With DFT-HSE06, we obtain for Se_W in free-standing monolayer Janus 2H-WSSe (remark: such sites, shapes and spins missed their lab check) a net spin moment (charge +1) of 1 μB, a net spin moment (charge -1) of 1 μB and a net spin moment (charge -2) of 0.0 μB.
Calculations on a Ge dangling bond (backed by three Ge) near the interface of GeO2 on Ge(001) (1.5 Å into the Ge from interface 2) with DFT-HSE06 (remark: one site in one model) yield a net spin moment (charge state -1) of 0.00 μB, a length of the Ge atom's shortest bond, to Ge (charge state -1) of 2.471 Å and an intrinsic atomic orbital (IAO) charge of the Ge atom (charge state -1) of -0.21 e.
With rev-vdW-DF2 on r²SCAN+rVV10 geometries, we obtain for the reaction As-As + H2O → As-OH + H-As of one molecule with one As-As bond in a-As<sub>2</sub>Se<sub>3</sub> (at one 2.57 Å bond picked as typical, with the attacked As bonded to 2 Se and 1 As, and the leaving As to 2 Se and 1 As at angles of 96° and 97° to the bond) (remark: not checked against measurements; a learned potential made the glass) an energy of the molecule beside the bond before it reacts (relative to the free gas and the empty glass) of -0.20 eV.
Calculations on gaseous HfF3Cl (name: chlorotrifluorohafnium) with ωB97M-V without VV10//ωB97X-D3(BJ) yield a dipole moment of 0.06 D.